First-principles data

crystal	space group	method	result
CuInCl4	I-4	LDA	shear modulus (Hill average) 9.41 GPa; Young's modulus (Hill average) 25.42 GPa; elastic constant C11 35.71 GPa; elastic constant C12 27.28 GPa
Ca2ZrSnP3N	Pm	MACE-MPA-0 (machine-learned potential)	shear modulus (Hill average) 35.27 GPa; Young's modulus (Hill average) 91.31 GPa; highest zone-centre vibration of the computed cell 397.9 cm⁻¹; energy of mixing from Ca2ZrSnN4 and Ca2ZrSnP4 in the P2/m structure 61.93 meV/atom; Poisson's ratio (Hill average) 0.294; longitudinal speed of sound in a polycrystal 5.455 km/s
Sc6Ru4Ir	Imm2	MACE-MPA-0 (machine-learned potential)	shear modulus (Hill average) 49.33 GPa; Young's modulus (Hill average) 130.5 GPa; highest zone-centre vibration of the computed cell 260.6 cm⁻¹; energy of mixing from Sc6Ir5 and Sc6Ru5 in the Immm structure -11.01 meV/atom; Poisson's ratio (Hill average) 0.323; longitudinal speed of sound in a polycrystal 5.089 km/s
Rb2MgFeH6	P-3m1	SG4	shear modulus (Hill average) 13.71 GPa; Young's modulus (Hill average) 33.91 GPa; elastic constant C11 37.01 GPa; elastic constant C12 12.66 GPa; elastic constant C13 -1.72 GPa; elastic constant C33 114.6 GPa
LaSbO4	C2/c	SevenNet-0 (machine-learned potential)	shear modulus (Hill average) 55.52 GPa; Young's modulus (Hill average) 144.4 GPa; Poisson's ratio (Hill average) 0.300; longitudinal speed of sound in a polycrystal 5.570 km/s; transverse speed of sound in a polycrystal 2.976 km/s; elastic Debye temperature 407.4 K
La2HFCl4	C2/m	rVV10	shear modulus (Hill average) 17.00 GPa; Young's modulus (Hill average) 43.22 GPa; highest zone-centre vibration of the computed cell 1101 cm⁻¹; energy of mixing from LaHCl2 and LaFCl2 in the P63/mmc structure 2.631 meV/atom; Poisson's ratio (Hill average) 0.271
BaSr3Ca4Sn4	Pm	PET-MAD-S 1.6 (machine-learned potential)	shear modulus (Hill average) 18.39 GPa; Young's modulus (Hill average) 45.88 GPa; highest zone-centre vibration of the computed cell 184.7 cm⁻¹; energy of mixing from BaCaSn and SrCaSn in the Pnma structure 2.820 meV/atom; Poisson's ratio (Hill average) 0.247; longitudinal speed of sound in a polycrystal 3.701 km/s
MgCd3Hg3S7	Cm	PBEsol	shear modulus (Hill average) 16.80 GPa; Young's modulus (Hill average) 46.12 GPa; Poisson's ratio (Hill average) 0.372
Mn2Fe4Ga2C	P4/mmm	SevenNet-0 (machine-learned potential)	shear modulus (Hill average) 67.24 GPa; Young's modulus (Hill average) 177.1 GPa; elastic constant C11 292.1 GPa; elastic constant C12 67.86 GPa; elastic constant C13 131.9 GPa; elastic constant C33 206.6 GPa
HfFe5B2	Immm	MACE-MPA-0 (machine-learned potential)	shear modulus (Hill average) 93.41 GPa; Young's modulus (Hill average) 240.9 GPa; Poisson's ratio (Hill average) 0.290
Ga4AlP4Sb	Cm	SevenNet-l3i5 (machine-learned potential)	shear modulus (Hill average) 35.88 GPa; Young's modulus (Hill average) 91.40 GPa; Poisson's ratio (Hill average) 0.274; Vickers hardness (empirical estimate) 5.418 GPa; longitudinal speed of sound in a polycrystal 5.304 km/s; transverse speed of sound in a polycrystal 2.961 km/s
NaZn2AlSeS3	Cm	PET-MAD-S 1.6 (machine-learned potential)	shear modulus (Hill average) 21.61 GPa; Young's modulus (Hill average) 57.53 GPa; highest zone-centre vibration of the computed cell 433.6 cm⁻¹; Poisson's ratio (Hill average) 0.331; longitudinal speed of sound in a polycrystal 5.030 km/s; transverse speed of sound in a polycrystal 2.529 km/s
Sc4Pt2AuAg	R-3m	MACE-MPA-0 (machine-learned potential)	shear modulus (Hill average) 35.47 GPa; Young's modulus (Hill average) 95.22 GPa; elastic constant C11 153.5 GPa; elastic constant C12 79.00 GPa; elastic constant C13 72.47 GPa; elastic constant C33 149.8 GPa
Ga6P5As	P31m	PET-MAD-S 1.6+D3(BJ) (machine-learned potential)	shear modulus (Hill average) 49.07 GPa; Young's modulus (Hill average) 122.1 GPa; elastic constant C11 151.0 GPa; elastic constant C12 51.69 GPa; elastic constant C13 33.30 GPa; elastic constant C33 177.8 GPa
Pb4SnS2Se3	R-3m	PBEsol	shear modulus (Hill average) 31.64 GPa; Young's modulus (Hill average) 79.93 GPa; elastic constant C11 96.44 GPa; elastic constant C12 28.59 GPa; elastic constant C13 43.76 GPa; elastic constant C33 81.23 GPa
NbOBrI2	C2	MACE-MPA-0+D3(BJ) (machine-learned potential)	shear modulus (Hill average) 12.14 GPa; Young's modulus (Hill average) 29.61 GPa; Poisson's ratio (Hill average) 0.219